First-principles data

1. w-AlN(0001) parallel-plate capacitor (RhAl(110) plates, shorted, V = 0), 8 cation planes thick, CsCl-type RhAl strained to fit the film, abrupt single-domain model, polarized from bottom to top, with one N moved from the film's outermost layer into the electrode at the bottom interface, one per 83 Å², neutral cell: LDA on r2SCAN+rVV10 geometries (remark: not checked against measurements; the electrode is strained by up to 6.4%; an electrode reconstructed) energy cost of moving the N atom from the film into the electrode 2.37 eV
2. a shorted capacitor of wurtzite Al0.67Sc0.33N (0001) between Rh-ended RhAl(001) electrodes, 8 cation planes thick, ordered alloy with zigzag chains of the rarer cation, CsCl-type RhAl strained to fit the film, abrupt single-domain model, polarized from bottom to top, with one N moved from the film's outermost layer into the electrode at the top interface, one per 83 Å², neutral cell: PBEsol with a finer k-mesh on r2SCAN+rVV10 geometries (remark: not checked against measurements; the electrode is strained by up to 5.3%) energy cost of moving the N atom from the film into the electrode 4.12 eV